Calculated properties

Calculations on CoOs [Pmma] (double counting: fixed, bands: pbesol, kelvin: 600) with PBEsol+DMFT at 600 K with a fixed double counting, paramagnetic, with an assumed rate for phonons (remark: with mostly assumed scattering) yield an electrical resistivity ρ of the paramagnetic phase at 600 K from DMFT of 28 μΩ cm and a DMFT thermopower in the paramagnetic state at 600 K of -2 μV/K. With r²SCAN+DMFT at 600 K with J = 1.1 eV and a fixed double counting, paramagnetic, with an assumed rate for phonons, we obtain for intermetallic Fe5Ni [Cmmm] (j: 1.1, double counting: fixed, bands: r2scan, kelvin: 600) an electrical resistivity ρ of the paramagnetic phase at 600 K from DMFT of 93 μΩ cm and a DMFT thermopower in the paramagnetic state at 600 K of 2 μV/K. With r²SCAN+DMFT at 600 K with a fixed double counting, paramagnetic, with an assumed rate for phonons, we obtain for intermetallic MnFe3Al4 [P4/mmm] an electrical resistivity ρ of the paramagnetic phase at 600 K from DMFT of 102 μΩ cm and a DMFT thermopower in the paramagnetic state at 600 K of -3 μV/K. Calculations on the actinium manganese oxide AcMnO3 [Pm-3m] (double counting: following, bands: pbesol, kelvin: 600) with PBEsol+DMFT at 600 K, paramagnetic, with an assumed rate for phonons yield an electrical resistivity ρ of the paramagnetic phase at 600 K from DMFT of 568 μΩ cm and a DMFT thermopower in the paramagnetic state at 600 K of -1 μV/K. Calculations on intermetallic Mn3Sn2 [Pnma] with r²SCAN+DMFT at 600 K with a fixed double counting, paramagnetic, with an assumed rate for phonons yield an electrical resistivity ρ of the paramagnetic phase at 600 K from DMFT of 237 μΩ cm and a DMFT thermopower in the paramagnetic state at 600 K of 4 μV/K. Calculations on the cobalt titanium germanide Co2TiGe [Fm-3m] (j: 1.25, double counting: fixed, bands: r2scan, kelvin: 600) with r²SCAN+DMFT at 600 K with J = 1.25 eV and a fixed double counting, paramagnetic, with an assumed rate for phonons yield an electrical resistivity ρ of the paramagnetic phase at 600 K from DMFT of 204 μΩ cm. With r²SCAN+DMFT at 600 K with J = 1.4 eV and a fixed double counting, paramagnetic, with an assumed rate for phonons, we obtain for D019 Fe3Ge [P63/mmc] (j: 1.4, double counting: fixed, bands: r2scan, kelvin: 600) an electrical resistivity ρ of the paramagnetic phase at 600 K from DMFT of 177 μΩ cm and a DMFT thermopower in the paramagnetic state at 600 K of -6.1 μV/K. Calculations on inverse Heusler Fe2CoSi [F-43m] (j: 0.3, double counting: fixed, bands: r2scan, kelvin: 600) with r²SCAN+DMFT at 600 K with J = 0.3 eV and a fixed double counting, paramagnetic, with an assumed rate for phonons yield an electrical resistivity ρ of the paramagnetic phase at 600 K from DMFT of 104 μΩ cm. Calculations on Tl2Ru2O7 [Fd-3m] (double counting: following, bands: pbesol, kelvin: 600) with PBEsol+DMFT at 600 K, paramagnetic, with an assumed rate for phonons yield an electrical resistivity ρ of the paramagnetic phase at 600 K from DMFT of 284 μΩ cm and a DMFT thermopower in the paramagnetic state at 600 K of 2.1 μV/K. With PBEsol+DMFT at 600 K with a fixed double counting, paramagnetic, with an assumed rate for phonons, we obtain for intermetallic Mn3Os13 [Amm2] (double counting: fixed, bands: pbesol, kelvin: 600) an electrical resistivity ρ of the paramagnetic phase at 600 K from DMFT of 20 μΩ cm and a DMFT thermopower in the paramagnetic state at 600 K of -6.1 μV/K. With r²SCAN+DMFT at 600 K with J = 0.3 eV and a fixed double counting, paramagnetic, with an assumed rate for phonons, we obtain for the manganese antimonide MnSb3 [Im-3] (j: 0.3, double counting: fixed, bands: r2scan, kelvin: 600) an electrical resistivity ρ of the paramagnetic phase at 600 K from DMFT of 405 μΩ cm and a DMFT thermopower in the paramagnetic state at 600 K of 7.2 μV/K. Calculations on awaruite (FeNi3) (double counting: fixed, bands: pbesol, kelvin: 600) with PBEsol+DMFT at 600 K with a fixed double counting, paramagnetic, with an assumed rate for phonons yield an electrical resistivity ρ of the paramagnetic phase at 600 K from DMFT of 94 μΩ cm. With r²SCAN+DMFT at 600 K with a fixed double counting, paramagnetic, with an assumed rate for phonons, we obtain for Mn3FeAl4 [P4/mmm] an electrical resistivity ρ of the paramagnetic phase at 600 K from DMFT of 137 μΩ cm and a DMFT thermopower in the paramagnetic state at 600 K of 1 μV/K. With r²SCAN+DMFT at 600 K with J = 1.15 eV and a fixed double counting, paramagnetic, with an assumed rate for phonons, we obtain for intermetallic YTi2Fe9 [R-3m] (j: 1.15, double counting: fixed, bands: r2scan, kelvin: 600) an electrical resistivity ρ of the paramagnetic phase at 600 K from DMFT of 122 μΩ cm and a DMFT thermopower in the paramagnetic state at 600 K of -1 μV/K. Calculations on the copper platinum oxide CuPtO2 [Pmmm] (double counting: fixed, bands: r2scan, kelvin: 600) with r²SCAN+DMFT at 600 K with a fixed double counting, paramagnetic, with an assumed rate for phonons (remark: with mostly assumed scattering) yield an electrical resistivity ρ of the paramagnetic phase at 600 K from DMFT of 36 μΩ cm and a DMFT thermopower in the paramagnetic state at 600 K of -18 μV/K. With r²SCAN+DMFT at 600 K with J = 0.5 eV and a fixed double counting, paramagnetic, with an assumed rate for phonons, we obtain for B2 MnZn [Pm-3m] (j: 0.5, double counting: fixed, bands: r2scan, kelvin: 600) an electrical resistivity ρ of the paramagnetic phase at 600 K from DMFT of 184 μΩ cm and a DMFT thermopower in the paramagnetic state at 600 K of -1 μV/K.